Simulation summary

Task: estimate the r²SCAN+rVV10 result for the etch step (*Si)SiF3 → *SiF + SiF2(g) (SiF2 leaving; once the site has reacted with 2 F2) on Si(100)(2×1)-F, one F atop each dimer atom (in-plane supercell area: 1.18 nm2) (remark: not checked against measurements).
Answer: reaction energy (to the adsorbed products, before desorption) 2.15 eV

Q: What does r2SCAN give for Fᵢ migration in Ta₂N (space group P3̄1m, No. 162) ((001) in-plane diffusion, highest-lying saddle configuration, fluorine neighboured by 4 Ta and 2 N)?
A: The Bader charge of F is -0.88 e and the Bader volume of F is 8.3 Å³.

Q: What does r²SCAN + a Boltzmann size-effect model give for D022 Al₃Hf (space group I4/mmm, No. 139) ((111) surface orientation, [11̄0] transport direction, no grain boundaries, purely diffuse surface scattering, D0_22-ordered tetragonal phase) (remark: not checked against measurements; its bulk resistivity comes from a calculation that missed its lab check)?
A: The square-wire resistivity at 295 K (5 nm wide) is 28.0 μΩ cm, the square-wire resistivity at 295 K (10 nm wide) is 18.6 μΩ cm and the square-wire resistivity at 295 K (20 nm wide) is 13.8 μΩ cm.

Q: What does r²SCAN+rVV10 give for lone copper adatom on suspended monolayer 1H-WSe₂ with one W and three of its coordinating Se atoms missing, cut from the upper surface (adsorbed state for incidence from below)?
A: The Bader charge of Cu is 0.28 e, the Hirshfeld moment of Cu is 0.04 μB, the net spin moment is 1 μB, the shortest Cu-Se distance is 2.29 Å and the shortest Cu-W distance is 2.81 Å.

Q: What does DLPNO-CCSD(T)/CBS//B3LYP-D4 plus ωB97M-V/SMD solvation with no outer waters give for the binding of neutral C₃H₆O₃ to [Ti(OH)₄(H₂O)₂] in water yielding [Ti(C₃H₄O₃)(OH)₂(H₂O)₂] and 2 H₂O (ligand, in any protonation state: L-lactate) (remark: not checked against measurements, and ωB97M-V/SMD's mean absolute error on binding constants is 8.1 log units)?
A: The log10 of the equilibrium constant at 25 °C is 10.6.

Q: What does HSE06 on r²SCAN geometries give for a Zn atom (bonded to 4 O; 3.39 Å from the defect) at an O vacancy (charge 0; the missing O was bonded to 2 Ga and 2 Zn; nearest metals Ga at 1.4 Å, Ga at 1.6 Å, Zn at 2.1 Å, Zn at 2.5 Å and Zn at 3.3 Å) in a-In–Ga–Zn–O with cation ratio In:Ga:Zn = 1:3:6 (remark: such values missed their lab check; a learned potential made the glass)?
A: The quadrupole coupling C_Q of ⁶⁷Zn is 25.2 MHz.

Task: estimate the ωB97X-D3(BJ) result for gaseous SeHI⁻ (doublet, anion of: hydridoiodoselenium).
Answer: zero-point energy 0.186 eV

Task: estimate the HSE06 on r²SCAN geometries result for an O atom (bonded to 2 In and 2 Zn; 3.69 Å from the defect) at an O vacancy (charge +2; the missing O was bonded to 2 In, 1 Ga and 1 Zn; nearest metals In at 2.1 Å, In at 2.3 Å, Ga at 2.4 Å, Zn at 2.9 Å and Ga at 3.3 Å) in a-In–Ga–Zn–O with cation ratio In:Ga:Zn = 3:1:2 (remark: such values missed their lab check; a learned potential made the glass; includes a lasting rearrangement of the glass).
Answer: quadrupole coupling C_Q of ¹⁷O 2.41 MHz

Q: What does one-shot HSE06 on r²SCAN+rVV10 orbitals and geometries give for a T-phase (P42/nmc) HfO₂ (101) film with 5 layers of metal ions and vacuum on both sides (clean (1×2) slab, indexed to a 3.6 Å × 3.6 Å × 5.2 Å cell) (remark: not checked against measurements; it may have no barrier to the lower form; only metastable; the k-mesh can miss a band edge)?
A: The ionisation energy (mean of both faces) is 8.02 eV, the electron affinity (mean of both faces) is 1.87 eV and the theoretical band gap (counting any surface states) is 6.16 eV.

Task: estimate the HSE06-D3(BJ)//r²SCAN+rVV10 result for the etch step (*N)3Si(NH2) + HF(g) + NH3(g) → (*N)3SiF + NH3(g) + NH3(g) (HF replacing NH2, with NH3 as the proton's relay) on amorphous Si₃N₄ substrate covered with NH₂ at 4.3 per nm² and NH at 4.3 per nm² (Si site with initial Si-N bond lengths of 1.72, 1.75, 1.77 and 1.77 Å, cleavage of the 1.72 Å bond, 1.16 nm² surface cell) (remark: its edge-sharing tetrahedra may be unusually reactive; one patch of a glass that a learned potential made; one site of one small amorphous model; the surface is metastable, as it has a lower form).
Answer: theoretical gap of the thin slab with its surface states (after the step, with any gaseous product gone) 4.51 eV, highest occupied level of the slab (after the step, with any gaseous product gone, relative to vacuum) -5.37 eV and lowest unoccupied level of the slab (after the step, with any gaseous product gone, relative to vacuum) -0.86 eV

Task: estimate the PBE0-D3(BJ)//ωB97X-D3(BJ) result for the gas-phase dissociative electron attachment e⁻ + SnCl2(OMe2) → SnCl(OMe2) + Cl⁻ (remark: not checked against measurements).
Answer: thermochemical threshold energy at 0 K 0.57 eV

Q: What does PBEsol on r²SCAN geometries give for the coherent (111) twin boundary in SiC (space group F4̄3m, No. 216) (rotational twin, ε_zz = +3% (z normal to the twin plane), with the work term at that fixed stress included)?
A: The step in an electron's potential energy across the fault (going towards the cation face) is 0.087 eV.

Task: estimate the transition-state theory on optB88-vdW//r²SCAN+rVV10 result for trimethoxy(phenyl)silane adsorbed on clean tungsten (110) surface (1.13 nm² periodic slab model) (remark: not checked against measurements; crowded by its periodic images).
Answer: Arrhenius activation energy of molecular desorption (250 °C) 3.80 eV, log10 of the rate constant of molecular desorption in s⁻¹ (150 °C) -23.4, log10 of the rate constant of molecular desorption in s⁻¹ (250 °C) -14.7, log10 of the rate constant of molecular desorption in s⁻¹ (350 °C) -8.9 and log10 of the rate constant of molecular desorption in s⁻¹ (450 °C) -4.7

Q: What does r²SCAN-D4//ωB97X-D3(BJ) give for the gas-phase dissociative ionization e⁻ + TaO2 → TaO + O⁺ + 2 e⁻ (remark: not checked against measurements)?
A: The thermochemical threshold energy at 0 K is 20.80 eV.

Task: estimate the HSE06 result for an N DB with two Si back bonds near the Si₃N₄/(001) Si interface (0.1 Å into the amorphous Si3N4 from interface 1, total charge 0, reaction: N• + H2 → N-H + H) (remark: one path at one site in one model; the released atom ends up bonded, not free; a carrier stays in the bands, so the reacting atoms have another charge; not checked against measurements).
Answer: forward barrier 0.61 eV, reverse barrier 1.37 eV and reaction energy (final less initial state) -0.76 eV

Task: estimate the PBEsol result for migration of the Ge_Cu–Va_Cu pair in Cu (path: the lowest for long-range travel) (remark: a rival form or path lies close; this method missed its lab check).
Answer: lowest principal value of the saddle's elastic dipole less the ground state's orientation average (positive if it expands the crystal) -0.6 eV, middle principal value of the saddle's elastic dipole less the ground state's orientation average (positive if it expands the crystal) 0.4 eV and highest principal value of the saddle's elastic dipole less the ground state's orientation average (positive if it expands the crystal) 5.7 eV

Q: What does r2SCAN give for the C54 TiSi2(001) / 7.7 Cl atoms per nm² / bcc Mo(110) junction (listed from the bottom up, matched at 4:11 surface cells, strained by up to 2%, each crystal's close-packed rows turned from the last one's by 13°, with a the shortest axis and c the longest) (remark: an idealized interface; a lower structure may exist)?
A: The net Bader charge per area of the Cl is -5.4 e/nm².

Task: estimate the r²SCAN+rVV10 result for a Cl atom (in Cl3Si; bonded to Si; one of 3 alike) of reacted SiHCl3 (split into Cl3Si (on O) and H (on Si)) on dried non-crystalline SiO₂ with strained, surface-exposed Si and free OH at an areal density of 1.4 nm⁻² (at a coverage of 0.69/nm²) (remark: one small patch, and a learned potential made the glass; the surface is metastable, as it has a lower form; other products may be lower).
Answer: bond length Cl-Si 2.02 Å and height above the adsorbate-free surface's top heavy atom 2.6 Å

Task: estimate the RPBE + dilute-defect thermodynamics result for Cu₃Al (space group Pmmn, No. 59) (Al-rich by 0.2 at.%, lattice parameter a smaller than b) (remark: the same calculation in r2SCAN missed its lab check on diffusion in compounds).
Answer: effective activation energy at 300 °C of diffusion by the Al vacancy, formation plus migration (along b) 2.31 eV, effective activation energy at 300 °C of diffusion by the Cu vacancy, formation plus migration (along b) 1.53 eV, effective activation energy at 300 °C of diffusion by the Cu antisite-vacancy pair, formation plus migration (along b) 2.71 eV and effective activation energy at 300 °C of diffusion by the Cu interstitial, formation plus migration (along b) 2.94 eV

Q: What does scalar-relativistic r²SCAN give for an isolated Cr⁰–W⁰ atom pair (lowest-energy electronic solution found, interaction potential in units of the bare nucleus–nucleus Coulomb energy) (remark: not checked against measurements)?
A: The screening function (0.3 Å apart) is 0.115, the screening function (0.35 Å apart) is 0.0895, the screening function (0.4 Å apart) is 0.0695, the screening function (0.45 Å apart) is 0.0544, the screening function (0.5 Å apart) is 0.0432 and the screening function (0.6 Å apart) is 0.0280.

Q: What does DLPNO-CCSD(T)/CBS//B3LYP-D4 plus ωB97M-V/SMD solvation give for HF-mediated Si–N bond cleavage in the SiF₃-NH₂ cluster model of SiN_x in water (associative pathway, 3 additional explicit waters, etchant concentration 1 mol/L) (remark: this method missed its lab check; the change with temperature is unreliable; ωB97M-V's Si-N barriers are far below those from measured etch rates)?
A: The log10 of the Eyring rate per bond in s⁻¹ (80 °C, 1 mol/L of etchant) is 1.3.

Q: What does ωB97M-V//ωB97X-D3(BJ) give for the gas-phase dissociative ionization e⁻ + ZnCl(OMe) → Zn(OMe)⁺ + Cl + 2 e⁻ (remark: not checked against measurements)?
A: The thermochemical threshold energy at 0 K is 12.89 eV.

Task: estimate the HSE06 on r²SCAN geometries result for a Zn atom (bonded to 4 O at 1.94 to 2.04 Å) in a-In–Ga–Zn–O with cation ratio In:Ga:Zn = 2:1:3 (quenched structure 1, no defects) (remark: such values missed their lab check; a learned potential made the glass).
Answer: quadrupole coupling C_Q of ⁶⁷Zn -22.3 MHz

Task: estimate the r²SCAN-D4/SMD//B3LYP-D4 result for the aqueous cleavage of the Si-N bond of Si(NHSiH3)3-NH2 (a cluster model of silicon nitride) by HCl (3 further explicit waters, etchant at 1 mol/L, its parts already together, associative path) (remark: this method missed its lab check; the change with temperature is unreliable; ωB97M-V's Si-N barriers are far below those from measured etch rates).
Answer: log10 of the Eyring rate per bond in s⁻¹ (80 °C, 1 mol/L of preassociated etchant) 3.7

Task: estimate the r²SCAN+rVV10//rev-vdW-DF2 result for the reaction Ru(cyclo[C(C(CH3)2)CHCHC(CH3)CHCH])* → Ru* + cyclo[C(C(CH3)2)CHCHC(CH3)CHCH]* on Ru(10-11) (remark: this method puts whole depositions too far uphill).
Answer: reaction energy (each species adsorbed separately) -0.08 eV

Q: What does r²SCAN+rVV10 give for Si-doped tetragonal ZrO₂ (P42/nmc) with 9.38% of the cation sites substituted (fully relaxed, single Zr₂₉Si₃O₆₄ SQS)?
A: The volume per cation site is 33.36 Å³.

Task: estimate the ωB97M-V/SMD//B3LYP-D4 result for Si-N bond breaking by aqueous N(CH₃)₄⁺/OH⁻ etchant in the Si nitride model cluster Si(OH)₃-NHSiH₃ (associative reaction path, 1 M etchant as a preformed complex, 3 added explicit waters) (remark: this method missed its lab check; the change with temperature is unreliable; ωB97M-V's Si-N barriers are far below those from measured etch rates).
Answer: Gibbs energy barrier at 80 °C (largest rise from the reactants or any minimum reached first) 61.7 kJ/mol and log10 of the Eyring rate per bond in s⁻¹ (80 °C, 1 mol/L of preassociated etchant) 3.7

Q: What does ωB97M-V/C-PCM//B3LYP-D4 give for aqueous-phase Ga–O bond scission in the Ga₂O₃ cluster model Ga(OH)₂(H₂O)-OGa(OH)₂(H₂O) by CH3COOH (extra explicit waters: 3, etchant: 1 M, path: new group binds to the metal first) (remark: this method missed its lab check; the metal has fewer neighbors than in many solids, so may react far more easily than its film; the metal may hold too few waters; ωB97M-V's barriers on metals are below measured ones; forms with a further bridge, which can be much lower, were left out)?
A: The Gibbs energy barrier at 25 °C (largest rise from the reactants or any minimum reached first) is 40.5 kJ/mol and the log10 of the Eyring rate per bond in s⁻¹ (25 °C, 1 mol/L of etchant) is 5.7.

Q: What does ωB97M-V//ωB97X-D3(BJ) give for Mo(CO)(NO)⁻(g) → Mo(CO)⁻(g) + NO(g) (remark: not checked against measurements; the double hybrid and the other functionals disagree; spin-contaminated; a ground state's spin is unsure)?
A: The dissociation energy at 0 K is 2.85 eV.

Q: What does harmonic transition-state theory on RPBE//rev-vdW-DF2 give for Mo(NH)(CO)* dissociation to Mo(NH)* + CO* on β-Mo₂N(001) (Mo/N termination) (remark: the program warned about an electronic state; an earlier saddle may be higher)?
A: The log10 of the backward rate constant in s⁻¹ (300 °C, per site at unit coverages) is 9.7.

Q: What does LAK on r²SCAN geometries give for an H atom (neighbours Zn at 1.71 Å (which has 3 O), In at 1.82 Å (4 O); nearest O at 2.59 and 2.68 Å) at an O vacancy holding two H (charge 0; as two H on metals; the missing O was bonded to 2 In, 1 Ga and 1 Zn; nearest metals In at 2.1 Å, Zn at 2.2 Å, Ga at 2.3 Å, In at 2.6 Å and Zn at 3.0 Å) in InGaZnO₄ in the amorphous phase (remark: such values missed their lab check, which had only other elements; a learned potential made the glass)?
A: The quadrupole coupling C_Q of ²H is 0.073 MHz and the field-gradient asymmetry η is 0.26.

Q: What does RPBE//rev-vdW-DF2 give for the reaction CHCCCHCHC* → CCHCHC* + CHC* on Ir(211) precovered with 5.5 O per nm² (1.09 nm² cell) (remark: the barrier may be far too high, as the top wasn't joined to the reactant; no saddle, as the path falls straight to the products)?
A: The energy of the proposed path's top above the adsorbed reactant is 1.38 eV and the energy of the proposed path's top above the separately adsorbed products is 2.04 eV.